Computed values

Pt(111) (clean surface), F atom (bonded to Pt of the surface) of adsorbed atomic F, coverage 0.94 × 10¹⁴ cm⁻² by r2SCAN+rVV10 -> fluorine–platinum bond distance to the surface 1.95 Å, perpendicular height above the outermost heavy atom of the adsorbate-free substrate 2.0 Å